Simulation summary

SevenNet-0 (machine-learned potential) predicts that Ba2Pd6AlSb (space group R-3m) has a ΔHf of -0.7 eV atom⁻¹.
BLYP+D3(BJ) predicts that Bi8S9O3 (space group P1, #1) (remark: doubtful: it includes the strain energy of another functional's geometry) has a ΔHf of -0.7 eV atom⁻¹.
HSE06 gives U4Ir4GaSn (space group P4/m, #83) (remark: doubtful: it includes the strain energy of another functional's geometry) a ΔHf of -0.8 eV atom⁻¹.
PET-OMat-S (machine-learned potential) predicts that Ta3Nb4Rh (space group P4/mmm, #123) has a ΔHf of -0.1 eV atom⁻¹.
PET-MAD-S 1.6 (machine-learned potential) gives ordered Sn0.25Ge0.75 (space group Imm2, #44) a ΔHf of 0.1 eV atom⁻¹.
SCAN predicts that NaAg2TlSe2 (space group P-3m1) (remark: doubtful: it includes the strain energy of another functional's geometry) has a ΔHf of -0.5 eV atom⁻¹.
PBEsol predicts that RuRhFe2P4 (space group Pm, #6) has a ΔHf of -0.7 eV atom⁻¹.
r2SCAN+SOC predicts that ScPd2Cu (space group I4/mmm, #139) has a ΔHf of -0.7 eV atom⁻¹.
OFR2 predicts that Cr2Co3Ni3S8 (space group F222) (remark: doubtful: it includes the strain energy of another functional's geometry) has a ΔHf of -0.6 eV atom⁻¹.
HSE06 gives BaZnAlSi2 (space group I-4m2, #119) (remark: doubtful: it includes the strain energy of another functional's geometry) a ΔHf of -0.3 eV atom⁻¹.
SOGGA gives WNiAl (space group Cmmm, #65) (remark: doubtful: it includes the strain energy of another functional's geometry) a ΔHf of -0.1 eV atom⁻¹.
Measurements on Sc2S3 (Fddd) find a formation enthalpy of -1171.5 kJ/mol (298 K). WC predicts that Sc2S3 (space group C2/c, #15) (remark: doubtful: it includes the strain energy of another functional's geometry) has a ΔHf of -2.0 eV atom⁻¹.
optB88-vdW gives PtNi2Ga (space group I-4m2, #119) (remark: doubtful: it includes the strain energy of another functional's geometry) a ΔHf of -0.3 eV atom⁻¹.
PET-OMAD-S (machine-learned potential) predicts that Cd8La2LiZn (space group Pmm2) has a ΔHf of -0.2 eV atom⁻¹.
r2SCAN+rVV10 gives Hf3Ni2Si4 (space group C2/m, #12) a ΔHf of -0.8 eV atom⁻¹.
r2SCAN+SOC gives PdTl2F6 (space group Fm-3m, #225) (remark: doubtful: it includes the strain energy of another functional's geometry) a ΔHf of -1.7 eV atom⁻¹.
PBEsol gives Mn4FeCo3Al4 (space group I4mm, #107) a ΔHf of -0.3 eV atom⁻¹.
SG4 predicts that ZrMo2Se6 (space group P-31c, #163) (remark: doubtful: it includes the strain energy of another functional's geometry) has a ΔHf of -0.7 eV atom⁻¹.
TM gives Ag2GeSTe2 (space group Cmc21) (remark: doubtful: it includes the strain energy of another functional's geometry) a ΔHf of 0.0 eV atom⁻¹.
PET-MAD-S 1.6 (machine-learned potential) predicts that HfTi3V6Mo4 (space group Cm, #8) has a ΔHf of 0.0 eV atom⁻¹.
r2SCAN predicts that Hf2InB2 (space group Cmmm, #65) has a ΔHf of -0.7 eV atom⁻¹.
PBEsol gives KHSe3 (space group P-1, #2) a ΔHf of -0.4 eV atom⁻¹.
r2SCAN+D3(BJ) gives Hf3Se4Te2 (space group C2/m, #12) a ΔHf of -1.4 eV atom⁻¹.
HSE06 predicts that VNi (space group P4/nmm) (remark: doubtful: it includes the strain energy of another functional's geometry) has a ΔHf of -0.1 eV atom⁻¹.
optB86b-vdW predicts that Fe6Co2PtNi (space group P4mm, #99) has a ΔHf of 0.0 eV atom⁻¹.
r2SCAN+D3(BJ) gives ZrTe2S (space group P21/m) a ΔHf of -1.0 eV atom⁻¹.
MS-PBEl predicts that K4Pt2TeSe3 (space group Cm) has a ΔHf of -0.9 eV atom⁻¹.
SevenNet-l3i5+D3(BJ) (machine-learned potential) gives CdHg2Se3 (space group Cc, #9) a ΔHf of -0.3 eV atom⁻¹.
mBEEF gives ThZrTiO6 (space group Cm, #8) (remark: doubtful: it includes the strain energy of another functional's geometry) a ΔHf of -3.7 eV atom⁻¹.
MACE-MPA-0 (machine-learned potential) predicts that MgZn3STe3 (space group Pm, #6) has a ΔHf of -0.6 eV atom⁻¹.
PBEsol predicts that Sc3Sn4Si (space group P-6, #174) has a ΔHf of -0.5 eV atom⁻¹.
PBEsol gives V3PtRh4 (space group Amm2, #38) a ΔHf of -0.4 eV atom⁻¹.